PBEsol run on TaVN in P3m1, neutral Vac(V) center, calculated in a cell of 27 atoms finished: electronic DOS in a window of about ±0.4 eV centered on the Fermi energy = 0.501 states/eV per atom
r2SCAN+SOC run on Mg4Au2In in R-3m, (10-11) surface, 11.9 Å film finished: electronic DOS in a window of about ±0.2 eV centered on the Fermi energy = 0.425 states/eV per atom
WC run on MgPb2SnSe4(010) in C2/m, 6.3 Å thick film finished: work function φ = 4.26 eV
r2SCAN+D3(BJ) run on Hf2ZrNb2S10 in P3m1, vanadium dopant on a Nb site (site 1 of 2), site fraction 1/6 finished: electronic DOS in a window of about ±0.4 eV centered on the Fermi energy = 0.228 states/eV per atom, spin polarisation near the Fermi level = 7.93 %, M_tot per cell = 1.131 μ_B, highest spin moment of any atom = 2.030 μ_B